Computed values

Gd2Si2O7 in P21/c, No. 14, neutral v_Si center, site 4e at 0.21 0.58 0.39, Si-rich; DFT (r2SCAN); formation energy without structural relaxation: 14.91 eV; ΔM_net: 2 μ_B
NP-LaPtSn; DFT (r2SCAN); main component V_zz of the EFG tensor at Pt: 11.2 ×10²¹ V/m²; EFG asymmetry (Pt): 0.57
La6RhAl2 in P-62m; DFT (r2SCAN); main component V_zz of the EFG tensor at Al: 2.81 ×10²¹ V/m²; EFG asymmetry (Al): 0.08; modulus of the aluminum nuclear quadrupole coupling e²Qq/h: 9.95 MHz; frequency of the uppermost Al NQR line: 2.98 MHz
Ba4AgIn in P4/mmm; DFT (r2SCAN); main component V_zz of the EFG tensor at Ag: 1.75 ×10²¹ V/m²; main component V_zz of the EFG tensor at In: -6.60 ×10²¹ V/m²; modulus of the indium nuclear quadrupole coupling e²Qq/h: 123 MHz; frequency of the uppermost In NQR line: 20.5 MHz
Y2PtAg3 in Pmm2, No. 25; DFT (r2SCAN); main component V_zz of the EFG tensor at Pt: 22.9 ×10²¹ V/m²; EFG asymmetry (Pt): 0.57
TbCu3Fe4O12 in Im-3, No. 204, at 300 K; r²SCAN+U; cutoff frequency for 50% of the phonon heat transport: 63 cm-1; cutoff frequency for 90% of the phonon heat transport: 278 cm-1
KHfS2F in P21/m, V on Hf's site, in the growth that favours it most; r²SCAN with HSE06 band edges; charge-state +1 formation energy (E_F at the VB maximum): 0.14 eV; charge-state 0 formation energy (E_F at the VB maximum): 0.92 eV
Ag2MgGeTe4 in I-42m; GW (G0W0@r²SCAN); calculated band gap E_g: 0.96 eV
Ni4RhPt4 in I4/mmm; r²SCAN + SOC; MAE per unit volume: -3.04 MJ/m³; magnetic anisotropy ΔE: -0.45 meV per magnetic atom
Na14Cd2O9 in P-3, No. 147, Li_Cd center, in the growth that favours it most; r²SCAN with HSE06 band edges (remark: further charges may be stable); charge-state 0 formation energy (E_F at the VB maximum): 0.72 eV
cubic BAs, H_i center; hybrid DFT (HSE06); zero-phonon line (ZPL) for hole capture at q = -1: 1.03 eV; relaxation energy for hole capture in charge state -1: 0.56 eV; PL band maximum ħω_max for radiative capture of a VBM hole in charge state -1: 0.47 eV; FWHM at 300 K of the luminescence from hole capture by a centre of charge -1: 0.42 eV
Mg4Pd3Au2 in C2/m; DFT (r2SCAN); main component V_zz of the EFG tensor at Au: 13.5 ×10²¹ V/m²; EFG asymmetry (Au): 0.53; modulus of the gold nuclear quadrupole coupling e²Qq/h: 179 MHz; frequency of the uppermost Au NQR line: 93.5 MHz
YInSe2 in R-3m, electrons; HSE06 + SOC; (S²σ/τ)_max at T = 300 K: 31 ×10¹⁰ W/(m K² s); (S²σ/τ)_max at T = 600 K: 78 ×10¹⁰ W/(m K² s); (S²σ/τ)_max at T = 900 K: 120 ×10¹⁰ W/(m K² s)
MgSnAsP in Cc, No. 9; r²SCAN+rVV10; square root of the per-axis mean-square displacement (MSD) of Mg at 0 K: 0.061 angstrom; square root of the per-axis mean-square displacement (MSD) of Sn at 0 K: 0.039 angstrom; square root of the per-axis mean-square displacement (MSD) of As at 0 K: 0.044 angstrom; square root of the per-axis mean-square displacement (MSD) of P at 0 K: 0.052 angstrom
Co2NiCuN in P4/mmm; r²SCAN + SOC; MAE per unit volume: -2.62 MJ/m³; magnetic anisotropy ΔE: -0.42 meV per magnetic atom
FeNi5Al2 in Pbam, No. 55; r²SCAN + SOC; MAE per unit volume: 0.12 MJ/m³; magnetic anisotropy ΔE: 0.065 meV per magnetic atom; magnetic anisotropy field H_K: 0.56 T; magnetic hardness parameter κ: 0.73; theoretical (BH)_max: 55 kJ/m³
LiSr8 in I4/mmm, No. 139; DFT (r2SCAN); ρλ product along the least favorable axis: 64.1 ×10⁻¹⁶ Ω m²
LaAgTiO4 in P4/nmm, No. 129; r²SCAN + SOC; intrinsic thermopower at 900 K: -512 μV/K
vysotskite (PdS); GW (G0W0@HSE06); calculated band gap E_g: 0.85 eV [experiment: band gap 1.6 eV]
Mn2FeO4 in C2/c, No. 15; r²SCAN+U; linear pressure coefficient of E_g: -8.0 meV/GPa; calculated volumetric deformation potential of the energy gap: 1.31 eV; calculated volume deformation potential of the minimum direct band gap: 1.39 eV; logarithmic derivative of the magnetic moment with respect to volume: 0.19; bulk modulus under hydrostatic loading: 163 GPa
Co2RhIr2 in P-3m1, No. 164; DFT (r2SCAN); main component V_zz of the EFG tensor at Rh: 0.22 ×10²¹ V/m²
Sc4MnZn in P-1, No. 2; DFT (r2SCAN); net magnetic moment μ: 0.00 μB per atom
LaIr4Zn8 in I4/mmm, No. 139; DFT (r2SCAN); modulus of the iridium nuclear quadrupole coupling e²Qq/h: 578 MHz; frequency of the uppermost Ir NQR line: 292 MHz
Gd2O3 in Ia-3, No. 206, at 300 K; DFT (r2SCAN); percentage contribution of four-phonon processes to the scattering of heat-carrying phonons: 2; percentage of lattice thermal conductivity from wave-like tunnelling: 7
half-Heusler TmPtSb, N_Sb center; hybrid DFT (HSE06) (remark: 4f levels left out); trap level E_t − E_v (2−/−): 0.45 eV; trap depth E_c − E_t (2−/−): 0.17 eV
TlGe3TaO9 in P-6c2, at 300 K; DFT (r2SCAN); percentage contribution of four-phonon processes to the scattering of heat-carrying phonons: 11; percentage of lattice thermal conductivity from wave-like tunnelling: 39
KTi2Cl6 in C2/m, No. 12; r²SCAN+U+rVV10 shifted to the HSE06 gap; theoretical maximum power conversion efficiency of a 0.5 μm thick solar cell from direct absorption: 20.2 %
ZnMoTeO6 in P21212, Mo vacancy, in the growth that favours it most; r²SCAN+rVV10 with HSE06 band edges; charge-state +2 formation energy (E_F at the VB maximum): 2.65 eV; charge-state +1 formation energy (E_F at the VB maximum): 3.95 eV; charge-state 0 formation energy (E_F at the VB maximum): 5.43 eV; charge-state -1 formation energy (E_F at the VB maximum): 7.11 eV; charge-state -2 formation energy (E_F at the VB maximum): 8.56 eV
LaIrCuGa5 in Imm2, No. 44; DFT (r2SCAN); modulus of the iridium nuclear quadrupole coupling e²Qq/h: 77.6 MHz; frequency of the uppermost Ir NQR line: 38.8 MHz
ThFe4Al8 in I4/mmm, No. 139; r²SCAN + SOC; MAE per unit volume: 1.69 MJ/m³; magnetic anisotropy ΔE: 0.52 meV per magnetic atom
Ta5VFe4 in P4/mmm, No. 123; r²SCAN + SOC; MAE per unit volume: -0.59 MJ/m³; magnetic anisotropy ΔE: -0.11 meV per magnetic atom
C in Fd-3m, No. 227, P_C-As_C pair; hybrid DFT (HSE06); binding energy E_b for As_C (q = +1) + P_C (q = 0) -> (As_C-P_C) (q = +1) (> 0 is attractive): -1.16 eV